[PBE] ScAuSi (#187): calculated band gap = 0.00 eV
[r2SCAN] Na2Mo3O9 (#123): magnetic moment = 0.00 μB per atom
[r2SCAN] LiAlSi3O8 (#5): formation energy = -2.96 eV per atom
[PBE] K3AuO (Pm-3m): density = 3.65 g/cm³, energy above competing phases = -24 meV/atom, cohesive energy = 2.51 eV/atom